Calculated properties

We ran r²SCAN-D4//ωB97X-D3(BJ) on gas-phase CH4 activation by Pt(CH2CHCH2)2 through oxidative addition to yield PtH(CH2CHCH2)2(CH3) (remark: the same calculation in ωB97M-V missed its lab check on transition metals' reaction enthalpies; a species has a lower, rearranged form) and found that its 298 K reaction enthalpy is 99.7 kJ/mol. When the ligand redistribution HfHI3(g) + BH3(g) → HfH2I2(g) + BH2I(g) is calculated with CCSD(T)//ωB97X-D3(BJ) (remark: not checked against measurements), the 298 K reaction enthalpy is 130.0 kJ/mol. When the gas-phase protolysis AlF3 + HBr → AlBrF2 + HF is calculated with ωB97M-V//ωB97X-D3(BJ), the 298 K reaction enthalpy is 25.8 kJ/mol, the reaction Gibbs free energy (T = 100 °C, p = 1 bar) is 22.8 kJ/mol, the reaction Gibbs free energy (T = 200 °C, p = 1 bar) is 22.0 kJ/mol, the reaction Gibbs free energy (T = 300 °C, p = 1 bar) is 21.1 kJ/mol and the reaction Gibbs free energy (T = 400 °C, p = 1 bar) is 20.2 kJ/mol. When the insertion reaction InCl3 + GeH2 → In(GeH2Cl)Cl2 in the gas phase is calculated with ωB97M-V//ωB97X-D3(BJ), the 298 K reaction enthalpy is -178.3 kJ/mol, the reaction Gibbs free energy (T = 100 °C, p = 1 bar) is -124.9 kJ/mol, the reaction Gibbs free energy (T = 200 °C, p = 1 bar) is -109.8 kJ/mol, the reaction Gibbs free energy (T = 300 °C, p = 1 bar) is -94.6 kJ/mol and the reaction Gibbs free energy (T = 400 °C, p = 1 bar) is -79.6 kJ/mol.